Simulation summary

Within LAK with a full core hole on r2SCAN geometries, an O atom (of a hydroxyl; neighbours Zn at 2.05 Å (which has 5 O), In at 2.21 Å (5 O), In at 2.37 Å (6 O); H at 0.981 Å; 0.98 Å from the defect) at interstitial H (charge +1; as a hydroxyl; nearest metals In at 2.6 Å, In at 2.6 Å, Zn at 2.8 Å, In at 2.8 Å and Zn at 3.0 Å) in underdense amorphous InGaZnO4 of density 4.75 g/cm³ (broadening width 1 eV, energies corrected to reproduce the experimental peak in ZnO) (remark: not checked against measurements; a learned potential made the glass) is found to have an oxygen K-edge photoabsorption cross section at peak 1 of 2 of 1.16 Mb and a maximum cross-section σ_max of O K-edge absorption peak 2 of 2 of 0.38 Mb.